PBEsol gives ordered PtGe0.5Si0.5 [#99] an elastic modulus C13 of 133.6 GPa, an elastic modulus C33 of 383.5 GPa, an elastic modulus C44 of 78.40 GPa, a Poisson's ratio (Voigt–Reuss–Hill average) of 0.331, a longitudinal wave velocity of the polycrystalline aggregate of 4.511 km s⁻¹ and a polycrystalline shear wave velocity of 2.270 km s⁻¹.
PBE+D3(BJ) gives InGaSe2 [R3m] an elastic modulus C13 of 12.20 GPa, an elastic modulus C33 of 36.62 GPa and an elastic modulus C44 of 11.28 GPa.
PBE gives VNbC [#156] an elastic modulus C13 of 114.9 GPa, an elastic modulus C33 of 403.4 GPa and an elastic modulus C44 of 36.76 GPa.
PBEsol gives MoNbN2 [#187] an elastic modulus C13 of 213.4 GPa, an elastic modulus C33 of 641.9 GPa and an elastic modulus C44 of 115.0 GPa.
PBE predicts that MoHfN2 [#187] has an elastic modulus C13 of 159.0 GPa, an elastic modulus C33 of 602.0 GPa, an elastic modulus C44 of 173.3 GPa, a Poisson's ratio (Voigt–Reuss–Hill average) of 0.241, a longitudinal wave velocity of the polycrystalline aggregate of 6.810 km s⁻¹ and a polycrystalline shear wave velocity of 3.979 km s⁻¹.
PBE predicts that ordered Ta0.5Nb0.5N [#187] has an elastic modulus C13 of 166.6 GPa, an elastic modulus C33 of 637.2 GPa and an elastic modulus C44 of 204.9 GPa.
PBE+D3(BJ) gives ordered GaTe0.5Se0.5 [#186] an elastic modulus C13 of 11.02 GPa, an elastic modulus C33 of 38.16 GPa and an elastic modulus C44 of 9.56 GPa.
rev-vdW-DF2 predicts that FeCoTe2 [P-4m2] has an elastic modulus C13 of 18.32 GPa, an elastic modulus C33 of 44.65 GPa, an elastic modulus C44 of 17.19 GPa and a Poisson's ratio (Voigt–Reuss–Hill average) of 0.227.
PBEsol predicts that YPtCd [I4mm] has an elastic modulus C13 of 81.64 GPa, an elastic modulus C33 of 144.7 GPa, an elastic modulus C44 of 30.93 GPa, a Poisson's ratio (Voigt–Reuss–Hill average) of 0.351, a longitudinal wave velocity of the polycrystalline aggregate of 3.703 km s⁻¹ and a polycrystalline shear wave velocity of 1.775 km s⁻¹.
PBE+D3(BJ) gives HfZrN2I2 [R3m] an elastic modulus C13 of 13.72 GPa, an elastic modulus C33 of 54.91 GPa, an elastic modulus C44 of 11.10 GPa and a Poisson's ratio (Voigt–Reuss–Hill average) of 0.282.
PBEsol predicts that Cd2HgSe2S [P3m1] (remark: doubtful) has an elastic modulus C13 of 39.15 GPa, an elastic modulus C33 of 85.82 GPa and an elastic modulus C44 of 13.47 GPa.
PBEsol gives InAl4P2As3 [R3m] an elastic modulus C13 of 39.93 GPa, an elastic modulus C33 of 143.2 GPa and an elastic modulus C44 of 33.43 GPa.
PBE+D3(BJ) predicts that ordered HfNCl0.5Br0.5 [#160] has an elastic modulus C13 of 15.66 GPa, an elastic modulus C33 of 46.17 GPa, an elastic modulus C44 of 9.91 GPa and a Poisson's ratio (Voigt–Reuss–Hill average) of 0.301.
PBEsol gives ordered Cd0.8Zn0.2Se [#119] an elastic modulus C13 of 48.09 GPa, an elastic modulus C33 of 69.12 GPa, an elastic modulus C44 of 23.71 GPa and a Poisson's ratio (Voigt–Reuss–Hill average) of 0.360.
rVV10 gives ordered In0.5Ga0.5S [#186] an elastic modulus C13 of 13.08 GPa, an elastic modulus C33 of 42.47 GPa, an elastic modulus C44 of 9.03 GPa and a Poisson's ratio (Voigt–Reuss–Hill average) of 0.275.
PBE predicts that SnGe2SeTe2 [#156] has an elastic modulus C13 of 19.17 GPa, an elastic modulus C33 of 34.57 GPa, an elastic modulus C44 of 24.71 GPa, a Poisson's ratio (Voigt–Reuss–Hill average) of 0.221, a longitudinal wave velocity of the polycrystalline aggregate of 3.240 km s⁻¹ and a polycrystalline shear wave velocity of 1.940 km s⁻¹.